DFT results

According to r2SCAN+rVV10, (001)-oriented polar orthorhombic HfO2 (space group Pca2_1) between short-circuited (110)-oriented molybdenum electrodes (8 cation planes thick, bcc Mo strained to fit the film, abrupt single-domain model, polarization counted from cubic fluorite, with 1/2 O added and 1/2 H added for each outermost cation at its top interface, polarized toward the top interface, planes counted from the interface that the polarization points away from) (remark: not checked against measurements) has a layer-resolved density of states at EF for cation layer 7 of 0.0048 per eV per cation and a layer-resolved density of states at EF for cation layer 8 of 0.075 per eV per cation.